Calculations on BaGd2NiO5 (Immm) with r2SCAN+U yield a fraction of the positive contribution to thermal expansion canceled by modes with negative Grüneisen parameters at 300 K (r2SCAN+U) of 0.00 % and a mean linear CTE at 300 K (r2SCAN+U, full QHA) of 12.8 ppm/K. Calculations on the magnesium nickel tantalum oxide Mg2NiTa2O8 (No. 15) with r2SCAN+U yield a fraction of the positive contribution to thermal expansion canceled by modes with negative Grüneisen parameters at 300 K (r2SCAN+U) of 0.00 % and a mean linear CTE at 300 K (r2SCAN+U, full QHA) of 7.7 ppm/K. With r2SCAN+U, we obtain for barium nickel tantalate (Ba3NiTa2O9) (No. 164) a fraction of the positive contribution to thermal expansion canceled by modes with negative Grüneisen parameters at 300 K (r2SCAN+U) of 0.00 % and a mean linear CTE at 300 K (r2SCAN+U, full QHA) of 9.7 ppm/K. Calculations on the chromium titanium oxide Cr2TiO5 (No. 63) with r2SCAN+U yield a fraction of the positive contribution to thermal expansion canceled by modes with negative Grüneisen parameters at 300 K (r2SCAN+U) of 4 % and a mean linear CTE at 300 K (r2SCAN+U, full QHA) of 4.9 ppm/K. With r2SCAN+U, we obtain for the strontium copper oxide SrCu3O4 (No. 223) a fraction of the positive contribution to thermal expansion canceled by modes with negative Grüneisen parameters at 300 K (r2SCAN+U) of 0.00 %, a mean linear CTE at 300 K (r2SCAN+U, full QHA) of 10.0 ppm/K and a r2SCAN+U thermoelastic relaxation strength Δ at 300 K of 12.53 parts per thousand. With r2SCAN+U+rVV10, we obtain for the potassium manganese bromide K2Mn3Br8 (No. 166) a fraction of the positive contribution to thermal expansion canceled by modes with negative Grüneisen parameters at 300 K (r2SCAN+U) of 0.00 %, a mean linear CTE at 300 K (r2SCAN+U, full QHA) of 24.7 ppm/K and a modulus of elasticity E multiplied by the square of the vdW-corrected r2SCAN+U mean linear expansivity αL at 300 K of 11.6 J/(m³ K²). With r2SCAN+U, we obtain for the lead nickel fluoride PbNiF6 (No. 148) a fraction of the positive contribution to thermal expansion canceled by modes with negative Grüneisen parameters at 300 K (r2SCAN+U) of 1 %, a r2SCAN+U maximum principal thermal expansivity at 300 K of 32.1 ppm/K, a r2SCAN+U minimum linear CTE over all directions at 300 K of 0.9 ppm/K and a r2SCAN+U linear CTE along the least expanding axis at 300 K of 0.9 ppm/K. With r2SCAN+U, we obtain for manganese(II) orthovanadate (Mn3V2O8) (No. 64) a fraction of the positive contribution to thermal expansion canceled by modes with negative Grüneisen parameters at 300 K (r2SCAN+U) of 1 %, a mean linear CTE at 300 K (r2SCAN+U, full QHA) of 9.1 ppm/K and a r2SCAN+U thermoelastic relaxation strength Δ at 300 K of 8.71 parts per thousand. With r2SCAN+U, we obtain for NiGeF6 (No. 148) a fraction of the positive contribution to thermal expansion canceled by modes with negative Grüneisen parameters at 300 K (r2SCAN+U) of 0.00 %, a mean linear CTE at 300 K (r2SCAN+U, full QHA) of 23.2 ppm/K, a r2SCAN+U maximum principal thermal expansivity at 300 K of 28.6 ppm/K, a r2SCAN+U minimum linear CTE over all directions at 300 K of 4.1 ppm/K and a r2SCAN+U linear CTE along the least expanding axis at 300 K of 4.1 ppm/K.